Simulation summary

Task: estimate the r²SCAN result for hexagonal HfMg$_{14}$Ca in P$\bar{6}$m2, hexagonal.
Answer: unit-cell parameter a 6.499 Å and cell parameter along the c axis 10.26 Å

Task: estimate the PET-OMat-S (machine-learned potential) result for an iron atom occupying a copper lattice site in rhombohedral Cu$_2$NiBa in R$\bar{3}$m, rhombohedral (1-in-16 replacement).
Answer: energy of substitution 0.69 eV

Q: What does LDA give for a slab model of the (11$\bar{2}$0) surface of HgGeS (roughly 9 Å in thickness, outermost Ge sites occupied by Sn)?
A: The VBM depth below vacuum is 4.79 eV.

Task: estimate the Hartree-Fock result for a vanadium atom occupying a tin lattice site in chalcopyrite SnZnSb$_2$ (10% V-doped) (remark: doubtful: the k-mesh, or the interpolation on it, may be too coarse).
Answer: net μ$_{spin}$ per cell 3 μB

Q: What does GGA-PBEsol give for Cd2SSe in P3m1?
A: The calculated minimum vertical band gap is 0.633 eV.

Q: What does HSE06 give for SrVSbO6 in Cm (remark: doubtful: it includes the strain energy of another functional's geometry)?
A: The formation enthalpy is -2.22 eV atom⁻¹.

Q: What does r²SCAN give for a monoclinic FeF$_2$(110) slab in C2/m, monoclinic (9.2 Å thin film) (remark: not the ground state)?
A: The VBM depth below vacuum is 4.24 eV.

Q: What does LDA give for a freestanding sheet of orthorhombic Hf$_2$SSe$_3$ in Pmn2$_1$, orthorhombic (2-layer) (remark: doubtful)?
A: The VBM depth below vacuum is 5.77 eV.

Q: What does HISS give for a monoclinic W$_2$Ti$_2$C$_3$(001) slab in C2/m, monoclinic (10.3 Å thin film)?
A: The density of electronic states g(E) within roughly 0.2 eV on either side of the Fermi level is 0.268 states/eV per atom.

Q: What does r²SCAN give for cubic IrAsSe in P2$_1$3, cubic?
A: The calculated band gap is 1.64 eV.

Task: estimate the r2SCAN+SOC result for tetragonal Zn$_2$CaSr$_3$ in P4/mmm, tetragonal.
Answer: density of electronic states g(E) within roughly 0.2 eV on either side of the Fermi level 0.827 states/eV per atom

Q: What does r²SCAN give for a monoclinic FrAsSe$_3$(100) slab in P2$_1$, monoclinic (14.8 Å thin film)?
A: The average nearest-neighbour interatomic distance is 2.591 Å, the slab thickness between the outermost nuclei is 14.09 Å and the minimum atomic pair distance r$_{min}$ is 2.241 Å.

Q: What does rev-vdW-DF2 give for a neutral vacant phosphorus site (site 5 of 7) in triclinic Al$_2$Ga$_6$P$_7$Sb in P1, triclinic (supercell size: 32 atoms) (remark: doubtful)?
A: The net μ$_{spin}$ per cell is 0.444 μB and the largest on-site spin moment is 0.070 μB.

Q: What does PET-MAD-S 1.6 (machine-learned potential) give for a neutral aluminum antisite on the copper site in khatyrkite (CuAl$_2$) (aluminum-rich, 24 atoms/cell)?
A: The ΔE$_f$ is 0.40 eV.

Task: estimate the GGA-PBEsol result for a neutral Ga vacancy in GaAl2P3 in P63mc (36-atom cell).
Answer: calculated widest gap in the density of states around E$_F$ 0.903 eV and calculated energy gap between occupied and unoccupied states 0.000 eV

Q: What does optPBE-vdW give for a cubic Zn$_2$IrTi(110) slab in F$\bar{4}$3m, cubic (6.5 Å thin film) (remark: doubtful: the cell's symmetry or starting geometry may have kept it from a lower structure)?
A: The workfunction is 4.59 eV.